Sr₄SO₃ (space group Pm3̄m) | GGA-PBE (remark: doubtful: the cell and its end members may not have kept one structure) | energy of mixing from SrO and SrS in the Fm-3m structure 199.9 meV/atom
Sr₄S₃O (space group Pm3̄m) | DFT-LDA (remark: doubtful: the cell and its end members may not have kept one structure) | energy of mixing from SrO and SrS in the Fm-3m structure 177.3 meV/atom